cubic RuAl(100)/cubic K2PtCl6(100) interface | r2SCAN+rVV10 (remark: this method failed a lab check: work of separation) | interfacial work of separation 1.41 J/m²
Re(0001) coating on MoC(10−10) | r2SCAN+rVV10 | interfacial work of separation 5.63 J/m² | adhesion work (no more than twice the surface energy of the metal) 5.63 J/m² | θc 40.9 degrees | interlayer distance at the interface 1.55 Å
cubic NdB6(111)/tetragonal Mo2N(001) interface | r2SCAN+rVV10 | interfacial work of separation 2.31 J/m² | closest atomic contact across the interface 1.58 Å | contact potential across the interface 0.293 eV
FeRu gate on amorphous Al2O3 | r2SCAN (remark: a learned potential made the glass) | separated-electrode WF 4.52 eV | work of separation W_sep without relaxation 1.45 J/m²
P-421m BaTe3(001) on P4/nmm BaHfN2(001) | r2SCAN+rVV10 | interfacial work of separation 0.650 J/m² | closest atomic contact across the interface 2.07 Å | interface dipole Δ 2.65 eV
Ca(111) on N-ended Ta2N(11−21) (ε-Fe2N structure) | r2SCAN+rVV10 | interfacial work of separation 1.83 J/m² | adhesion work (no more than twice the surface energy of the metal) 1.12 J/m² | θc 0 degrees | interlayer distance at the interface 1.54 Å
Ta(110) coating on LaScO3(001) | r2SCAN+rVV10 with HSE06 band edges | electron barrier height 1.86 eV
F-43m LiAlSi(110) on F-43m ZnSe(110) | r2SCAN+rVV10 | interfacial work of separation 1.55 J/m² | closest atomic contact across the interface 2.40 Å | interface dipole Δ -0.453 eV
tetragonal Fe2B(001)/orthorhombic ZnSiN2(010) | r2SCAN+rVV10 with HSE06 band edges (remark: this method failed a lab check: a barrier's change between two metals on one substrate) | electron barrier height 1.83 eV | hole barrier height 3.05 eV
P63/mmc TlInS2(10-12) on P4mm BaTiO3(100), fit 2 | r2SCAN+rVV10 | interfacial work of separation 0.776 J/m² | closest atomic contact across the interface 2.53 Å | interface dipole Δ -0.331 eV
P-4m2 Si3Ge(112) [diamond structure (110)] on Ia-3 La2O3(110) | r2SCAN+rVV10 | interfacial work of separation 1.94 J/m² | closest atomic contact across the interface 1.69 Å | interface dipole Δ 3.53 eV
tetragonal CsAgO(100)/trigonal La2O3(0001) interface | r2SCAN+rVV10 | interfacial work of separation 0.429 J/m² | closest atomic contact across the interface 2.25 Å | interface dipole Δ -1.98 eV